Sr$_2$PCl (R-3m), on the lattice of Ba2PCl; GLLB-SC (remark: doubtful); hole eff. mass (directional harmonic avg.): 1.146 mₑ
Cs$_3$Bi$_3$Se$_5$S (Cm); OFR2 (remark: doubtful); hole eff. mass (directional harmonic avg.): 1.611 mₑ
In$_2$Ga$_3$BN$_6$ (Pmm2); DFT-r2SCAN; hole eff. mass (directional harmonic avg.): 0.363 mₑ
Mg$_4$SiGeO$_8$ (F-43m); DFT (LDA); hole eff. mass (directional harmonic avg.): 2.114 mₑ
K$_2$HfBrI$_5$ (I4mm); TASK (remark: doubtful); hole eff. mass (directional harmonic avg.): 0.849 mₑ
Mg5S3SeTe (R3m); r2SCAN+D3(BJ)-ATM; hole eff. mass (directional harmonic avg.): 0.487 mₑ
AgInGa$_4$Te$_3$SSe$_4$ (Cm); DFT-PBEsol (remark: doubtful); hole eff. mass (directional harmonic avg.): 0.209 mₑ
CaPb2F6 (Immm); DFT-PBEsol; hole eff. mass (directional harmonic avg.): 3.018 mₑ; G$_{VRH}$: 25.74 GPa; Hill-averaged Young's modulus: 69.56 GPa; VRH Poisson's ratio: 0.351; longitudinal sound speed in the polycrystalline material: 4.111 km/s